Computed values

Q: What does r2SCAN+rVV10//rev-vdW-DF2 give for the reaction HCOOH* → CHOH* + O* on Mo(110) precovered with 1.7 PhEt per nm² (1.75 nm² cell, PhEt: ethylbenzene) (remark: not checked against measurements; the search may have missed a lower arrangement of the layer)?
A: The ΔE_rxn (species adsorbed separately) is -1.15 eV.

Task: estimate the r2SCAN+rVV10//rev-vdW-DF2 result for cyclo[C(CH2CH3)(O)CHCHCHCH]* → EtCp* + O* on Ru(0001) (remark: not checked against measurements).
Answer: ΔE_rxn (species adsorbed separately) -1.65 eV